formula & space group & system & theory & remark & result \\
\hline
NiCu3Al & I4mm & pressure: 2.5 GPa & LDA & - & density of states within about 0.2 eV of the Fermi level 0.425 states/eV per atom \\
Mn3Co4Ge & P4/mmm & - & PBEsol & - & density of states within about 0.2 eV of the Fermi level 0.613 states/eV per atom; spin polarisation near the Fermi level 89.51 %; largest spin moment on one atom 2.892 μB \\
L12 NbRu3 & Pm-3m & uniaxial strain ∥ [110]: +2.4% & SCAN & - & density of states within about 0.2 eV of the Fermi level 1.105 states/eV per atom; mean Fermi velocity 4.710 10⁵ m/s \\
C49 ZrSi2 & - & - & OFR2 & - & density of states within about 0.2 eV of the Fermi level 0.244 states/eV per atom \\
Nb5Mn & P4/mmm & uniaxial strain ∥ [100]: +2% & TPSS & - & density of states within about 0.2 eV of the Fermi level 0.971 states/eV per atom \\
tetragonal CsO2 & I4/mmm & -1.2% equibiaxial strain in (001) & LAK & doubtful: the average over energy may be far from the value at the Fermi level itself, and can even change the other way & density of states within about 0.2 eV of the Fermi level 2.264 states/eV per atom \\
In2Ga2Sb3As & R3m & - & r2SCAN & - & density of states within about 0.2 eV of the Fermi level 0.054 states/eV per atom \\
Y3C2 & R-3m & -0.8% equibiaxial strain in (11-20) & r2SCAN & - & density of states within about 0.2 eV of the Fermi level 0.274 states/eV per atom \\
Mo8Sn & I4/mmm & - & PBEsol & - & density of states within about 0.2 eV of the Fermi level 0.893 states/eV per atom \\
InYO2 & Cccm & - & PBEsol & - & density of states within about 0.2 eV of the Fermi level 0.160 states/eV per atom \\
Ir4Cu & I4/m & - & MVS & - & density of states within about 0.2 eV of the Fermi level 0.828 states/eV per atom \\
Lu2Mo2C3 & C2/m & +1.5% equibiaxial strain in (001) & SCAN & - & density of states within about 0.2 eV of the Fermi level 0.304 states/eV per atom \\